DFT results

DFT-r2SCAN gives F6HfLi2 [P-31m] a crystallographic density D_x of 5.21 g/cm^3 and a decomposition energy (negative if stable) of -41 meV per atom.
r2SCAN+rVV10 predicts that H2O6P2Zr [P-3m1] has a crystallographic density D_x of 3.08 g/cm^3, a decomposition energy (negative if stable) of -19 meV per atom and an E_coh of 5.50 eV per atom.
DFT-r2SCAN gives Er4VHO3(C2O4)2(HPO3)3·8H2O [P1] a crystallographic density D_x of 3.58 g/cm^3 and a decomposition energy (negative if stable) of 129 meV per atom.
DFT-r2SCAN predicts that P2Rb4S6 [C2/m] has a crystallographic density D_x of 2.51 g/cm^3, a decomposition energy (negative if stable) of 41 meV per atom and an E_coh of 3.37 eV per atom.
DFT-r2SCAN predicts that BaCaS4Si [Pnma] has a crystallographic density D_x of 2.93 g/cm^3, a decomposition energy (negative if stable) of 23 meV per atom and an E_coh of 4.76 eV per atom.
DFT-r2SCAN gives α-O5PTa a crystallographic density D_x of 5.84 g/cm^3, a decomposition energy (negative if stable) of 20 meV per atom and an E_coh of 6.44 eV per atom.
DFT-r2SCAN gives N2PuSr [R-3m] a crystallographic density D_x of 9.04 g/cm^3, a decomposition energy (negative if stable) of -132 meV per atom and an E_coh of 4.98 eV per atom.
r2SCAN+rVV10 gives alpha-F4OU a crystallographic density D_x of 5.86 g/cm^3, a decomposition energy (negative if stable) of 29 meV per atom and an E_coh of 5.52 eV per atom.
DFT-PBE predicts that Ce4Rh3 [I-43d] has a crystallographic density D_x of 8.75 g/cm^3, a decomposition energy (negative if stable) of 4 meV per atom, an E_coh of 5.59 eV per atom and a density of states at the Fermi level of 2.64 per eV per atom.
r2SCAN+rVV10 gives CdO4PRb [P63] a crystallographic density D_x of 4.19 g/cm^3 and an E_coh of 4.66 eV per atom.
DFT-r2SCAN predicts that layered LiO2Rh [R-3m] has a crystallographic density D_x of 6.27 g/cm^3 and an E_coh of 4.60 eV per atom.
DFT-r2SCAN gives PbRh2Th2 [Immm] a crystallographic density D_x of 12.61 g/cm^3, a decomposition energy (negative if stable) of 129 meV per atom, an E_coh of 5.86 eV per atom and a density of states at the Fermi level of 0.36 per eV per atom.